Computed values

rhombohedral Ti2O3 (01-12)/bcc Ra (100) was studied in r2SCAN+rVV10, where its work of separation per unit area equals 0.915 J m-2, its minimum interfacial distance equals 2.63 angstrom and its Φ(Ti2O3) − Φ(Ra) equals 0.430 eV.